DFT results

[PBE+U] orthorhombic rubidium iron fluoride (RbFe2F5) (Imma, #74): largest local magnetic moment (spin contribution) = 3.790 Bohr magnetons